At the r2SCAN+U with independent particles and HSE06's gap, at long wavelengths level, MnUF₆ (Fm3̄m, cubic) (gap: HSE06, wavelength: 589, thickness: 500) shows a static refractive index in the independent-particle approximation of 1.44 and a static birefringence Δn (IPA) of 0.003.
At the r2SCAN+rVV10 with independent particles and HSE06's gap, at long wavelengths level, Cd₁₃Sb₁₀ (P1̄, triclinic) (gap: HSE06, wavelength: 589, thickness: 500) shows a static refractive index in the independent-particle approximation of 4.73 and a static birefringence Δn (IPA) of 0.344.
At the PBE with independent particles and HSE06's gap, at long wavelengths level, HoScS₃ (R32, rhombohedral) (gap: HSE06, wavelength: 589, thickness: 500) shows a static refractive index in the independent-particle approximation of 2.58 and a static birefringence Δn (IPA) of 0.019.
At the r2SCAN with independent particles and G0W0's gap, at long wavelengths level, NaSH (P21/m) (gap: G0W0, wavelength: 589, thickness: 500) shows a static refractive index in the independent-particle approximation of 1.71 and a static birefringence Δn (IPA) of 0.026.
According to r2SCAN with independent particles and HSE06's gap, at long wavelengths, ordered Ba₂.₅Sr₀.₅O₅C (C2, monoclinic) (gap: HSE06, wavelength: 589, thickness: 500) has a static refractive index in the independent-particle approximation of 1.86 and a static birefringence Δn (IPA) of 0.014.
At the r2SCAN+rVV10 with independent particles and HSE06's gap, at long wavelengths level, Al₃RhO₆ (R3̄, rhombohedral) (gap: HSE06, wavelength: 589, thickness: 500) shows a static refractive index in the independent-particle approximation of 1.99 and a static birefringence Δn (IPA) of 0.001.
At the r2SCAN+U with independent particles and r2SCAN+U's gap, at long wavelengths level, KNiO₂ (C2/m, monoclinic) (gap: own, wavelength: 589, thickness: 500) shows a static refractive index in the independent-particle approximation of 2.47 and a static birefringence Δn (IPA) of 0.727.
At the r2SCAN+rVV10 with independent particles and HSE06's gap, at long wavelengths level, NaSn₃SbTe₅ (R3m, rhombohedral) (gap: HSE06, wavelength: 589, thickness: 500) shows a static refractive index in the independent-particle approximation of 5.32 and a static birefringence Δn (IPA) of 0.504.